Calculated properties

Hf3Co2Ga3 intermetallic (P-62m) by PBEsol => formation energy -0.55 eV/atom
Ga2B4N3As3 (Amm2) by LDA (remark: doubtful: it includes the strain energy of another functional's geometry) => formation energy 0.04 eV/atom
lanthanum gold arsenide (LaAu3As2) (C2/m) by optPBE-vdW (remark: doubtful: it includes the strain energy of another functional's geometry) => formation energy -0.45 eV/atom
C26H16Te2 (P21/c) by vdW-DF2 (remark: doubtful: it includes the strain energy of another functional's geometry) => formation energy 0.03 eV/atom
LaPd2Zn2 intermetallic (I4/mmm) by LDA (remark: doubtful: it includes the strain energy of another functional's geometry) => formation energy -0.59 eV/atom
MoCu intermetallic (Pmma) by r2SCAN => formation energy 0.25 eV/atom
Co3Ni7 intermetallic (Amm2) by r2SCAN (remark: doubtful: it includes the strain energy of another functional's geometry) => formation energy -0.01 eV/atom
cesium rubidium palladium selenide (CsRbPdSe2) (C2/m), C2/m ordered phase, 36% dissimilar pairs by LDA (remark: doubtful: it includes the strain energy of another functional's geometry) => formation energy -0.92 eV/atom
Tl3NbP2Cl2 (Fmm2) by SevenNet-0 (machine-learned potential) (remark: doubtful: it includes the strain energy of another functional's geometry) => formation energy -0.42 eV/atom
sodium barium tantalum oxide (NaBa4Ta3O12) (Im-3m) by LDA (remark: doubtful: it includes the strain energy of another functional's geometry) => formation energy -3.30 eV/atom
ZnTlGaSe2Te2 (C2) by HSE06 (remark: doubtful: it includes the strain energy of another functional's geometry) => formation energy -0.47 eV/atom
Ta4RhFe3 intermetallic (P4/mmm) by PBEsol => formation energy -0.19 eV/atom
potassium calcium tin selenide (K2CaSnSe4) (P2/m) by optPBE-vdW => formation energy -1.18 eV/atom
Cd3GeS3Te (Amm2) by r2SCAN => formation energy -0.52 eV/atom
zirconium vanadium chromium nitride (Zr2VCr2N5) (R3m) by SevenNet-l3i5 (machine-learned potential) => formation energy -0.99 eV/atom
scandium hafnium antimonide (ScHfSb) (P4/nmm) by PBEsol => formation energy -0.71 eV/atom
A15 V3Sn (Pm-3n) by rSCAN (remark: doubtful: it includes the strain energy of another functional's geometry) => formation energy -0.10 eV/atom; vs expt.: formation enthalpy = -66.9 kJ/mol (cubic, 298 K)
Fe3Pt intermetallic (P4/mmm) by OFR2 (remark: doubtful: it includes the strain energy of another functional's geometry) => formation energy -0.07 eV/atom
iron platinum silicide (FePtSi) (P6_3/mmc) by r2SCAN => formation energy -0.36 eV/atom
barium calcium magnesium phosphide (BaCaMg4P4) (Cmmm) by PET-OMAD-S (machine-learned potential) => formation energy -0.83 eV/atom
lead scandium bismuth oxide (Pb2ScBiO6) (Fm-3m) by LDA (remark: doubtful: it includes the strain energy of another functional's geometry) => formation energy -1.87 eV/atom
Ru3RhPt2 intermetallic (P3m1) by rMS-RPBEl (remark: doubtful: it includes the strain energy of another functional's geometry) => formation energy 0.00 eV/atom
cadmium mercury telluride (Cd3HgTe4) (R3m) by PBEsol => formation energy -0.32 eV/atom
hafnium tungsten silicide (Hf6WSi) (Pm-3) by r2SCAN => formation energy 0.00 eV/atom